Ba₃AlF₉ in Pnma, no. 62, point defect Ti(Al) by DD-RSH-CAM → (+1/0) defect level above the top of the valence band 6.03 eV, (+1/0) defect level below the bottom of the conduction band 6.72 eV, (0/−1) defect level above the top of the valence band 9.78 eV, (0/−1) defect level below the bottom of the conduction band 2.97 eV, (−1/−2) defect level above the top of the valence band 11.30 eV, (−1/−2) defect level below the bottom of the conduction band 1.45 eV
K2Mg2AsP in P4mm, Mg vacancy by HSE06 → (+2/−1) defect level above the top of the valence band 0.38 eV, (+2/−1) defect level below the bottom of the conduction band 1.88 eV, (−1/−2) defect level above the top of the valence band 0.74 eV, (−1/−2) defect level below the bottom of the conduction band 1.52 eV
MgPd₂PtO₆ in Cmmm, no. 65, point defect Li(Mg) by r2SCAN with HSE06 band edges → (0/−1) defect level above the top of the valence band 0.01 eV, (0/−1) defect level below the bottom of the conduction band 0.48 eV
BaCaZnP2 in Cmc21, Pr on Ca's site by HSE06 (remark: 4f levels left out) → (+1/0) defect level above the top of the valence band 1.18 eV, (+1/0) defect level below the bottom of the conduction band 0.02 eV
Ag10Si4O13 in P-1, C on O's site, site 2i at 0.18 0.12 0.22 by DD-RSH-CAM → (+1/0) defect level above the top of the valence band 0.88 eV, (+1/0) defect level below the bottom of the conduction band 1.74 eV, (0/−1) defect level above the top of the valence band 2.06 eV, (0/−1) defect level below the bottom of the conduction band 0.55 eV
Sr₂TeF₂ in I4/mmm, no. 139, point defect S(F) by r2SCAN with HSE06 band edges (remark: further charges may be stable) → (0/−1) defect level above the top of the valence band 0.51 eV, (0/−1) defect level below the bottom of the conduction band 2.61 eV
α-quartz silicon dioxide in P3₂21, no. 154, nearest-neighbor C(Si)–C(Si) pair by r2SCAN (remark: the host may rearrange around C_Si–C_Si(-1); the host may rearrange around C_Si–C_Si(-2); some electrons of C_Si–C_Si(-2) may be the host's own) → (−1/−2) defect level above the top of the valence band 6.07 eV
zinc-blende boron nitride, nearest-neighbor O(N)–O(N) pair by PBE0 → (+2/0) defect level above the top of the valence band 4.39 eV